{"formula": "NbAl3", "sg": "I4/mmm", "case": "D022 structure, in hydrostatic tension", "xc": "r²SCAN", "hydrostatic tensile stress at a mean linear strain of 0.8% [GPa]": 3.12, "hydrostatic tensile stress at a mean linear strain of 2% [GPa]": 7.20, "hydrostatic tensile stress at a mean linear strain of 4% [GPa]": 12.6, "hydrostatic tensile stress at a mean linear strain of 6% [GPa]": 16.7, "hydrostatic tensile stress at a mean linear strain of 8% [GPa]": 19.6, "hydrostatic tensile stress at a mean linear strain of 10% [GPa]": 21.5}